{"compound": "Na2Cu4S3", "space_group": "C2/m", "system": "N on S's site, site 4i at 0.35 0 0.46, in the growth that favours it most", "method": "r2SCAN with HSE06 band edges", "ΔHf (EF = E_VBM + Eg/2) [eV]": 3.04}